Crystal	Space group	Functional	Remark	top zone-centre optical mode [cm⁻¹]
IrCo2Al	Immm	PET-OMat-S (machine-learned potential)	without LO-TO splitting	370